{"formula": "beta-SiC", "case": "Cu(Si), 3C polytype, charge -1, spin 1, about C3v symmetry, nucleus: C with 4 Si at 1.88 to 1.90 Å, 4.77 Å from the atom with the most spin, mean of 6 alike", "xc": "r2SCAN on HSE06 geometries", "remark": "in a test radical the isotropic part was over 25% off the all-electron value", "¹³C Fermi contact term a [MHz]": 7.77, "anisotropic ¹³C HFC A_aniso (A∥ = A_iso + 2A_aniso) [MHz]": 1.80}